DFT results

crystal & system & functional & remark & (d_7,8 − d_bulk)/d_bulk for cation planes numbered from the +P face [%] \\
\hline
a free-standing (101) film of 8 cation layers cut from polar orthorhombic (Pca21) Hf0.5Zr0.5O2 & polar axis c, Hf and Zr in alternate planes, with 3 × (O replaced by 2 F) on each face per 37 Å² cell & r2SCAN+rVV10 & not checked against measurements; it may have no barrier to the lower form; only metastable & 0.5 \\